First-principles data

## monoclinic Mo2 S8 Sn1 Ti1 (C2/m, No. 12)
GFN1-xTB (tight binding) results
density of states within about 0.4 eV of the Fermi energy: 0.669 states/eV per atom

## Co2Pd2SiGe (Pm)
vdW-DF-cx results
density of states within about 0.4 eV of the Fermi energy: 0.688 states/eV per atom
spin polarization around the Fermi energy: -32.54 %
highest spin moment of any atom: 0.687 μ_B

## Ta2Mo2Ge3Si5 (Amm2), on the lattice of V2Mo2Ge3Si5
SCAN results
density of states within about 0.4 eV of the Fermi energy: 0.259 states/eV per atom

## VB2 (P63/mmc), at 8 GPa
optB88-vdW results
density of states within about 0.4 eV of the Fermi energy: 0.226 states/eV per atom

## trigonal Mo3 N8 W5 (P-3m1, No. 164)
LDA results
remark: doubtful: the cells may differ in a second way, such as a distortion that only some of them made, so their differences needn't come from the stated change
density of states within about 0.4 eV of the Fermi energy: 0.430 states/eV per atom

## orthorhombic N3 Nb1 Ta2 (Pmc2₁, No. 26)
LDA results
density of states within about 0.4 eV of the Fermi energy: 0.126 states/eV per atom

## trigonal C2 Ge2 Si3 Ta1 (P3m1, No. 156)
PBE results
density of states within about 0.4 eV of the Fermi energy: 0.374 states/eV per atom

## monoclinic Co3 Ni1 Si8 (C2/m, No. 12)
RPBE results
density of states within about 0.4 eV of the Fermi energy: 0.268 states/eV per atom